Calculated properties

## monoclinic CoAsO4 in #12
r2SCAN+rVV10 results
ΔEf: -1.3 eV per atom

## cubic AgCuZnAl in #216
r2SCAN+rVV10 results
ΔEf: -0.1 eV per atom

## hexagonal LaRhGe in #187
DFT-HSE06 results
ΔEf: -1.0 eV per atom

## HfRe3S6Te2 in P3m1
rVV10 results
ΔEf: -0.5 eV per atom